First-principles data

tetragonal Ni<sub>2</sub>TiSc<sub>3</sub> (P4/mmm, tetragonal) was studied in r²SCAN, where its average volume per atom equals 17.3 Å³/atom.
orthorhombic PtNiNb (Pmmn, orthorhombic) (2 + 2 superlattice) was studied in BLYP, where its ΔH<sub>f</sub> equals -0.50 eV per atom.
Within r²SCAN, orthorhombic CoFeRu<sub>4</sub>Sc<sub>6</sub> (Pmmm, orthorhombic) (1 + 1 superlattice) is found to have an electronic DOS in a window of about ±0.4 eV centered on the Fermi energy of 0.681 states/eV per atom, an electron spin polarization in an energy window around E<sub>F</sub> of -30.70 % and a max. atomic spin moment m<sub>s</sub> of 2.716 μB.
Within vdW-DF2, cubic IrRuGa<sub>2</sub> (Fm-3m, cubic) is found to have an electronic DOS in a window of about ±0.4 eV centered on the Fermi energy of 0.370 states/eV per atom.